DFT results

RPBE//rev-vdW-DF2 run on CH₃C(CH)OH on the Al/Rh-terminated (110) surface of RhAl (remark: the same calculation in rev-vdW-DF2 missed its lab check) finished: formation energy relative to CH₄(g), H₂O(g) and H₂(g) = 4.07 eV
r2SCAN ΔSCF on r2SCAN+rVV10 geometries run on pristine Mo(110), surface Mo atom (bonded to H and 10 Mo, and to C and Ru of the adsorbate; 0.1 Å above the adsorbate-free surface's top heavy atom) beside intact adsorbed (2,4-dimethylpentadienyl)(ethylcyclopentadienyl)ruthenium, surface coverage 0.89 nm⁻² (remark: its lab check passed, but had no case like this; partly dissociated, with a bond stretched by over 18%) finished: Mo 3d5/2 binding energy (referenced to the Fermi level, calibrated to one measured line) = 227.74 eV, XPS chemical shift of Mo 3d5/2 from the substrate component = -0.15 eV, Mo 3d5/2 XPS shift due to initial-state effects, measured from the substrate's own peak = -0.03 eV, ΔBE_final(Mo 3d5/2) vs. substrate peak = -0.12 eV
B2GP-PLYP-D3(BJ)//ωB97X-D3(BJ) run on the gas-phase dissociative ionization e⁻ + HfF2(NMe2)2 → HfF(NMe2)2 + F⁺ + 2 e⁻ (remark: not checked against measurements) finished: 0 K thermochemical threshold energy = 24.34 eV
r2SCAN+rVV10 run on perovskite CaTiO3 with 3 Y for Ca and 3 Al for Ti in 8 formula units, one quasi-random cell, stress-free, space group P1, pseudocubic axes a ≤ b ≤ c (remark: not checked against measurements) finished: lattice constant a = 3.754 angstrom, b lattice parameter = 3.766 angstrom, c-axis length = 3.779 angstrom, V per formula unit = 53.43 Å3
r2SCAN+rVV10 run on clean c(4×4)α-reconstructed GaAs(001) surface, neutral Al atom on Ga's site, A = 1.28 nm² per surface cell finished: bond-averaged d(Al–host) for Al in the surface atomic layer = 2.42 angstrom, ⟨d(Al–host)⟩ for Al in atomic layer 3 = 2.48 angstrom, mean length of the Al atom's bonds to the host (in the fifth atomic layer) = 2.45 Å, mean length of the Al atom's bonds to the host (in the seventh atomic layer) = 2.45 Å, mean length of the Al atom's bonds to the host (in the ninth atomic layer) = 2.45 Å
DFT (r2SCAN) run on corundum (alumina), Oᵢ, charge +1, C1 symmetry, atom: the defect's O, with 1 O and 1 Al as neighbours finished: Einstein frequency along the stiffest axis (all other atoms fixed) = 822 1/cm, Einstein wavenumber along the intermediate principal axis (all other atoms fixed) = 601 1/cm, lowest vibrational wavenumber from the single-atom partial Hessian (all other atoms frozen) = 388 1/cm
PBEsol (partly with r2SCAN force constants) + T-matrix run on 4H-SiC in P63mc, O on C's site, 4H polytype, hexagonal (h) C site, charge +2 (remark: not checked against measurements; the defect's scattering is probably a little low; a weak resonance can come from the cell's size) finished: phonon frequency at the scattering resonance = 6.1 THz
harmonic transition-state theory on rev-vdW-DF2 run on reaction Ru(cymene)(chd)* + O* → Ru(cyclo[C(CH(CH2)(CH3))CHCHC(CH3)CHCH])(chd)* + OH* on Ru(10-15), chd: 1,3-cyclohexadiene, cymene: p-cymene (remark: this method missed its lab check on barriers; close to its periodic image, so may depend on the cell's size; the barrier may be far too high, as the path may not begin at the reactant's lowest pose) finished: log10 of the forward rate constant in site⁻¹ s⁻¹ at 200 °C and unit coverages = -6.7, log10 of the forward rate constant in site⁻¹ s⁻¹ at 300 °C and unit coverages = -3.3, log10 of the forward rate constant in site⁻¹ s⁻¹ at 400 °C and unit coverages = -0.9, lg(k_rev/s⁻¹) at 300 °C, site-normalised, unit coverages = 0.9
r2SCAN+rVV10 run on a-Si₃N₄ slab terminated by NH₂ (4.3 nm⁻²) and NH (4.3 nm⁻²), full inhibitor layer of phenol (bound by phenol → C6H5O* + H*, opening a bond of the surface), 1.16 nm² supercell, coverage of 1.7 molecules/nm² (remark: one patch of a glass that a learned potential made; sensitive to the site; the slab has a lower form) finished: mean surface-adsorbate O-Si bond length = 1.67 angstrom, mean fragment charge (Bader) for the largest adsorbed piece of a molecule = -0.86 e, Δμz of the cell relative to the uninhibited surface, with z along the outward normal and positive meaning positive end outward = -0.17 e Å
LAK on r2SCAN geometries run on amorphous Ga2O3, Ga atom (bonded to 4 O; 3.99 Å from the defect) at an O vacancy holding two H (charge +2; as one H on metal and a hydroxyl; the missing O was bonded to 4 Ga; nearest metals Ga at 1.8 Å, Ga at 2.1 Å, Ga at 2.2 Å, Ga at 2.4 Å and Ga at 3.3 Å) (remark: such values missed their lab check; a learned potential made the glass) finished: ⁷¹Ga C_Q = -3.7 MHz
DFT (r2SCAN) run on alpha-quartz SiO2 in P3221, Zr on Si's site next to interstitial F, charge -1 finished: Q_O (Bader, single atom at r = 3.1 Å from the defect centre) = -1.62 e, O Bader charge averaged over 2 atoms located 3.2 Å from the center of the defect = -1.62 e, Q_Si (Bader, single atom at r = 3.3 Å from the defect centre) = 3.24 e, Q_O (Bader, single atom at r = 3.4 Å from the defect centre) = -1.61 e, Q_O (Bader, single atom at r = 3.7 Å from the defect centre) = -1.61 e, Si Bader charge averaged over 2 atoms located 4.2 Å from the center of the defect = 3.23 e
rev-vdW-DF2 run on Si-terminated hexagonal MoSi₂(101̄1) with one Mo atom 1.7 Å below the surface replaced by Zn, Zn moves off-site on relaxation (remark: this method missed its lab check on pure metals) finished: energy to replace one molybdenum atom with zinc using the elemental solids as reservoirs = 1.82 eV, energy of the impurity at this site relative to the same kind of site 4.6 Å deep (negative means more stable here) = -1.51 eV